DFT results

WMo$_{3}$Se$_{2}$Te$_{6}$ [#6], +1% biaxial strain in the (001) plane by rev-vdW-DF2 => longest distance from Se to its first shell of neighbours 2.571 Å, strain normal to the (001) plane -0.528 %